{"compound": "YFe2Al2C", "space_group": "P4/mmm, #123", "method": "r2SCAN", "mean Bader atomic volume of yttrium [Å3]": 15.4, "mean Bader atomic volume of iron [Å3]": 15.8, "mean Bader atomic volume of aluminum [Å3]": 13.3, "mean Bader atomic volume of carbon [Å3]": 11.4}
{"compound": "ScMgZnAl", "space_group": "Pmmm", "method": "r2SCAN", "mean Bader atomic volume of scandium [Å3]": 12.5, "mean Bader atomic volume of magnesium [Å3]": 6.7, "mean Bader atomic volume of zinc [Å3]": 25.9, "mean Bader atomic volume of aluminum [Å3]": 28.4}
{"compound": "Rb2NaTlF6", "space_group": "C2/m", "method": "r2SCAN", "mean Bader atomic volume of rubidium [Å3]": 25.5, "mean Bader atomic volume of sodium [Å3]": 7.6, "mean Bader atomic volume of thallium [Å3]": 14.4, "mean Bader atomic volume of fluorine [Å3]": 16.2}
{"compound": "SrPbMo2O8", "space_group": "I-4m2, #119", "method": "r2SCAN", "mean Bader atomic volume of strontium [Å3]": 16.8, "mean Bader atomic volume of lead [Å3]": 20.6, "mean Bader atomic volume of molybdenum [Å3]": 11.2, "mean Bader atomic volume of oxygen [Å3]": 18.0}
{"compound": "NaIn3Cl4", "space_group": "Pmn2_1, #31", "method": "r2SCAN+rVV10", "mean Bader atomic volume of sodium [Å3]": 10.5, "mean Bader atomic volume of indium [Å3]": 31.1, "mean Bader atomic volume of chlorine [Å3]": 34.5}
{"compound": "Y3Si2O8Cl", "space_group": "Pnma", "method": "r2SCAN", "mean Bader atomic volume of yttrium [Å3]": 12.5, "mean Bader atomic volume of silicon [Å3]": 2.8, "mean Bader atomic volume of oxygen [Å3]": 14.9, "mean Bader atomic volume of chlorine [Å3]": 26.1}
{"compound": "Al(OH)2Br·2H2O", "space_group": "C2/c, #15", "method": "r2SCAN+rVV10", "mean Bader atomic volume of aluminum [Å3]": 3.1, "mean Bader atomic volume of oxygen [Å3]": 16.5, "mean Bader atomic volume of hydrogen [Å3]": 2.3, "mean Bader atomic volume of bromine [Å3]": 42.8}
{"compound": "BaVO3Cl", "space_group": "Pnma", "method": "r2SCAN", "mean Bader atomic volume of barium [Å3]": 23.8, "mean Bader atomic volume of vanadium [Å3]": 7.0, "mean Bader atomic volume of oxygen [Å3]": 14.5, "mean Bader atomic volume of chlorine [Å3]": 27.9}
{"compound": "ScIrPdGa", "space_group": "I-4m2", "method": "r2SCAN", "mean Bader atomic volume of scandium [Å3]": 9.4, "mean Bader atomic volume of iridium [Å3]": 21.7, "mean Bader atomic volume of palladium [Å3]": 17.6, "mean Bader atomic volume of gallium [Å3]": 12.9}
{"compound": "Pt12AuIn3", "space_group": "P4/mmm", "method": "r2SCAN", "mean Bader atomic volume of platinum [Å3]": 17.0, "mean Bader atomic volume of gold [Å3]": 15.8, "mean Bader atomic volume of indium [Å3]": 12.6}
{"compound": "V2Ni6Rh", "space_group": "C2/m", "method": "r2SCAN", "mean Bader atomic volume of vanadium [Å3]": 9.1, "mean Bader atomic volume of nickel [Å3]": 11.3, "mean Bader atomic volume of rhodium [Å3]": 15.1}
{"compound": "NaNpI4", "space_group": "C2/m, #12", "method": "r2SCAN+rVV10", "mean Bader atomic volume of sodium [Å3]": 10.0, "mean Bader atomic volume of neptunium [Å3]": 23.4, "mean Bader atomic volume of iodine [Å3]": 52.4}
{"compound": "Ga2Te2ICl", "space_group": "Cm, #8", "method": "r2SCAN+rVV10", "mean Bader atomic volume of gallium [Å3]": 16.2, "mean Bader atomic volume of tellurium [Å3]": 44.2, "mean Bader atomic volume of iodine [Å3]": 47.0, "mean Bader atomic volume of chlorine [Å3]": 36.1}
{"compound": "Zr2CSb", "space_group": "P6_3/mmc, #194", "method": "r2SCAN", "mean Bader atomic volume of zirconium [Å3]": 13.8, "mean Bader atomic volume of carbon [Å3]": 15.5, "mean Bader atomic volume of antimony [Å3]": 28.9}
{"compound": "La3Zn2Si3", "space_group": "Cmcm", "method": "r2SCAN", "mean Bader atomic volume of lanthanum [Å3]": 24.1, "mean Bader atomic volume of zinc [Å3]": 19.1, "mean Bader atomic volume of silicon [Å3]": 25.5}
{"compound": "CdBeSe2", "space_group": "Pna2_1, #33", "method": "r2SCAN", "mean Bader atomic volume of cadmium [Å3]": 20.9, "mean Bader atomic volume of beryllium [Å3]": 2.4, "mean Bader atomic volume of selenium [Å3]": 32.8}